formula  symmetry  system  method  remark  Sn–Si distance to the 4 nearest Si neighbors [angstrom]  force constant k of the Sn–Si stretch (4 nearest Si atoms) [eV/Å²]
3C-carborundum  F$\bar{4}$3m  substitutional tin impurity at the carbon site (Sn$_{C}$), q = +2, 2 unpaired spins  GGA-PBEsol  rough, as its electronic state depends on the k-points  2.34  13.2